First-principles data

CuGa2SiN4 (space group P-6m2, no. 187) by TPSS (remark: doubtful) → average DOS within approximately ±0.4 eV of the Fermi level 0.173 states/eV per atom